Simulation summary

According to r2SCAN+rVV10, glassy 67.3Ta$_{2}$O$_{5}$·14.5Al$_{2}$O$_{3}$·18.2ZrO$_{2}$ (remark: a learned potential made the glass) has a mass density (ρ) of 6.77 g/cm^3.